DFT results

Compound & Symmetry & Theory & Calculated surface energy gap for the insulating spin direction [eV] \\
\hline
Co2SeS3 & P2_1 & the study of a magnetic slab (r2SCAN) & 1.54 \\